HSE gives the (11-20) surface of YbPt2B [P6222] (8.9 Å film) (remark: doubtful: it includes the strain energy of another functional's geometry) a surface energy per unit area of 1.54 J m-2.

r²SCAN gives a (001) slab of CoPS [P21/c, no. 14] (slab thickness = 13.3 Å) a CBM depth below vacuum of 4.96 eV.

DFT-LDA gives platinum substituting for nickel (Pt_Ni) in BaIrNiSi2 [I-4m2, no. 119] (site fraction 1/5) a density of states within about 0.4 eV of the Fermi energy of 0.552 states/eV per atom.

GGA-PBEsol predicts that a neutral rhodium antisite on the indium site (Rh_In) (site 2 of 4) in In7Rh4Y3 [P-1, no. 2] (28-atom supercell) has a density of states within about 0.4 eV of the Fermi energy of 0.581 states/eV per atom.

r²SCAN gives a neutral missing strontium atom (v_Sr) in Mg2SrY [P4/mmm, no. 123] (32-atom supercell, referenced to the pure elements) a formation energy of 1.83 eV.

HSE gives a neutral Se vacancy in Sc3Se [Pnma] (32-atom cell, Se-rich) (remark: doubtful: it includes the strain energy of another functional's geometry) a formation energy of 4.40 eV.

GGA-PBEsol predicts that a (010) slab of La2NiSn4 [Amm2, no. 38] (slab thickness = 9.0 Å) has a surface energy per unit area of 1.14 J m-2.

OFR2 predicts that a neutral missing platinum atom (v_Pt) in Pd3Pt2 [I4/mmm, no. 139] (25-site supercell, μ_Pd at the Pd-rich limit) (remark: doubtful: it includes the strain energy of another functional's geometry) has a formation energy of 1.31 eV.

r²SCAN+rVV10 predicts that ClCoSe [C2/m, no. 12] has a volume per atom of 18.9 Å³/atom.

GGA-PBEsol predicts that the (010) surface of Y3Ir [Pnma] (13.8 Å film) has a surface energy per unit area of 1.07 J m-2.

GGA-PBEsol predicts that the (100) surface of K2CdSbH [P21/m] (14.1 Å film) has a surface energy per unit area of 0.16 J m-2.

HSE predicts that Ca4HgMnO6 [C2/m, no. 12] has a ΔE_f of -2.33 eV atom⁻¹.

HISS predicts that AgCa2 [I4/mmm, no. 139] has a density of states within about 0.2 eV of the Fermi energy of 0.697 states/eV per atom and a ⟨v_F⟩ of 5.721 10⁵ m/s.

HSE gives a (010) slab of ordered In0.6Ga0.4As0.2Sb0.8 [Cm, no. 8] (slab thickness = 4.4 Å) a calculated min. direct gap of 1.889 eV.

r²SCAN predicts that a (110) slab of PPd4 [I41/a, no. 88] (slab thickness = 3.6 Å) has an E_vac − E_F of 4.72 eV.

r²SCAN predicts that a neutral missing indium atom (v_In) in GaIn2Zr [P4/mmm, no. 123] (32-atom supercell) has a density of states within about 0.4 eV of the Fermi energy of 0.447 states/eV per atom.

GGA-PBEsol predicts that a (110) slab of Ir8Nb [I4/mmm, no. 139] (slab thickness = 17.4 Å) has a density of states within about 0.2 eV of the Fermi energy of 1.007 states/eV per atom.

GGA-PBEsol predicts that a neutral Ta vacancy in MgTa2Pd9 [P4/mmm] (24-atom cell, from the pure elements) has a formation energy of 3.24 eV.

optPBE-vdW gives a (100) slab of Ni4Sb2Y [P42/mnm, no. 136] (slab thickness = 11.1 Å) (remark: doubtful: the cells may differ in a second way, such as a distortion that only some of them made, so their differences needn't come from the stated change) an E_vac − E_F of 4.19 eV.

HSE gives Ba2InSr [P4/mmm, no. 123] a ΔE_f of -0.26 eV atom⁻¹.

HSE predicts that tin substituting for zinc (Sn_Zn) in CaIn5Zn [P4/mmm, no. 123] (site fraction 1/4) has a density of states within about 0.4 eV of the Fermi energy of 0.325 states/eV per atom.

r²SCAN+D3(BJ)-ATM predicts that a neutral silicon antisite on the germanium site (Si_Ge) (site 1 of 3) in CGe3Si6 [Imm2, no. 44] (50-atom supercell) has a density of states within about 0.4 eV of the Fermi energy of 0.050 states/eV per atom.

GGA-PBEsol predicts that Ga2Al2PSb3 [Pmm2] has a volume per atom of 26.5 Å³/atom.

TM gives potassium substituting for yttrium (K_Y) in AlB2-type B2Y (site fraction 1/8) a density of states within about 0.4 eV of the Fermi energy of 0.355 states/eV per atom.